First-principles data

At the MACE-MPA-0 (machine-learned potential) level, orthorhombic Pu$_{2}$Pt (Pnma) shows a volume of 24.7 Å³ per atom. At the PET-OMAD-S (machine-learned potential) level, tetragonal Ca$_{5}$Mg$_{4}$Y (P4/mmm) shows a formation energy of -0.03 eV per atom. At the r2SCAN level, neutral interstitial H in trigonal Mg$_{3}$Cd$_{2}$ZnS$_{6}$ (P3m1) (48 atoms/cell) (remark: doubtful: the moment doesn't fit the electron count, so bands are partly filled on this k-mesh) shows a computed widest gap near the Fermi level of 1.516 eV and a computed gap between filled and empty levels of 0.000 eV. According to HSE12s, trigonal Tl$_{2}$ZrF$_{6}$ (P-3m1) has a computed widest gap near the Fermi level of 6.026 eV and a computed gap between filled and empty levels of 6.026 eV. According to r2SCAN, monoclinic MnSn$_{2}$O$_{2}$Cl$_{2}$ (C2/m) (remark: not the ground state) has a magnetic moment of 0.71 μB per atom. According to r2SCAN+SOC, triclinic Cu$_{6}$As$_{2}$PS$_{7}$ (P1) (pair in the close arrangement) (remark: doubtful: it includes the strain energy of another functional's geometry) has an interaction energy of the pair (negative for attraction) of -0.131 eV. At the PBEsol+DMFT level, a free-standing 2D crystal of monoclinic PVS$_{4}$ (C2/m) (number of layers: 1) shows a largest lasting moment of a d shell in the paramagnet of 1.555 μB and a largest instantaneous moment of a d shell of 2.226 μB. According to r2SCAN, the (0001) face of trigonal La$_{2}$Pt$_{6}$Zn (P-3m1) (d$_{slab}$ = 6.1 Å) has a mean distance to the nearest neighbour of 2.636 Å, a distance between the film's outermost nuclei of 3.783 Å and a shortest distance between two atoms of 2.531 Å. At the r2SCAN level, Co2RhPd12 (C2/m) (remark: doubtful: the cells may be in different spin or electronic states, so their differences needn't come from the stated change) shows a density of states within about 0.4 eV of the Fermi level of 1.121 states/eV per atom and an energy of mixing from RhPd4 and CoPd4 in the R-3m structure of -13.83 meV/atom. According to r2SCAN, the (110) surface of TiMnRuAl (F-43m) (6.3 Å film) (remark: doubtful) has a magnetic moment of 0.74 μB per atom. According to r2SCAN+SOC, the (101) face of tetragonal Hf$_{5}$Ru$_{4}$Zn (P4/mmm) (d$_{slab}$ = 12.6 Å) (remark: doubtful) has a density of states within about 0.2 eV of the Fermi level of 0.477 states/eV per atom. According to PBEsol, a Sn atom occupying a P lattice site in hexagonal Sr$_{3}$Ca$_{3}$As$_{4}$P$_{2}$ (P-62m) (1 out of 6) has a computed gap between filled and empty levels of 0.000 eV.